According to DFT-r2SCAN, In<sub>3</sub>SbS<sub>3</sub> (Cm, #8) (remark: without LO-TO splitting) has a maximum zone-center phonon frequency (no LO-TO splitting) of 340 cm^-1.
At the DFT-PBEsol level, HfTa<sub>2</sub>W<sub>3</sub>C<sub>6</sub> (P4mm, #99) shows a C33 of 801.2 GPa, a C44 of 142.6 GPa, a Poisson's ratio (Voigt–Reuss–Hill average) of 0.258, an aggregate compressional wave velocity V<sub>P</sub> of 6.420 km s⁻¹, a speed of sound (shear waves, polycrystal) of 3.669 km s⁻¹ and an elastic Debye temperature θ<sub>D</sub> of 550.2 K.
At the DFT-HSE06 level, ZrFe<sub>4</sub>Au (F-43m, #216) shows a net magnetic moment μ of 1.7 Bohr magnetons per atom.
At the PET-OMat-S (machine-learned potential) level, KNa<sub>2</sub>Au<sub>3</sub>SbP (R3m, #160) ((0001) in-plane biaxial strain of +0.8%) shows a min. optical phonon freq. at Γ (imag. as negative) of 33.66 cm^-1.
At the SevenNet-0 (machine-learned potential) level, Li₂RbSb (Amm2) shows a G<sub>VRH</sub> of 8.10 GPa, a Young's modulus (Voigt–Reuss–Hill average) of 21.44 GPa, a Poisson's ratio (Voigt–Reuss–Hill average) of 0.325, an aggregate compressional wave velocity V<sub>P</sub> of 3.196 km s⁻¹, a speed of sound (shear waves, polycrystal) of 1.629 km s⁻¹ and an elastic Debye temperature θ<sub>D</sub> of 174.7 K.
According to MS-B86bl, Ga<sub>4</sub>NP<sub>2</sub>As (I-42m, #121) has a formation energy of -0.3 eV/atom.
According to DFT (LDA), Hf<sub>2</sub>Zr<sub>3</sub>Rh (R-3m, #166) (remark: doubtful: it includes the strain energy of another functional's geometry) has a formation energy of -0.2 eV/atom.
According to HISS, NaCuMgSnSe<sub>4</sub> (I-4, #82) has a theoretical lowest direct band-gap energy E<sub>dir</sub> of 2.116 eV and a hole eff. mass (directional harmonic avg.) of 0.950 mₑ.
According to DFT-HSE06, Nb<sub>2</sub>Ta (C2/m, #12) (uniaxial strain ε = +1.5% along [100]) (remark: without LO-TO splitting) has a maximum zone-center phonon frequency (no LO-TO splitting) of 192 cm^-1.
At the DFT (LDA) level, RbGaBr2Cl (P-1) shows an effective mass of electrons of 0.77 mₑ.
According to DFT-HSE06, W<sub>2</sub>VMo (Fm-3m, #225) has a theoretical bandgap of 0.0 eV.
According to DFT (LDA), Ca3NF3 (Pm-3m) has a formation energy of -3.1 eV/atom.